compound  space group  system  functional  remark  result
As2 Sb2 Se3 Te3  Cm  ultrathin sheet, 2 layers  DFT-LDA  doubtful  VBM depth below vacuum 4.59 eV
Al1 Ga5 N6  Cm  -  DFT (PBE)  -  calculated max. energy gap near E_F 2.346 eV; calculated gap between the highest occupied and lowest unoccupied levels 2.346 eV
Ge1 Lu2 O7 Si1  Cm  -  HSE06@PBE  -  calculated band gap 6.19 eV
ordered TiSi₀.₅Ge₀.₅  Pmn2₁  (100) surface, 9.2 Å film  r2SCAN meta-GGA  -  average distance from each atom to its closest neighbor 2.494 Å; distance between the top and bottom atomic planes of the slab 7.689 Å; closest atom–atom distance 2.436 Å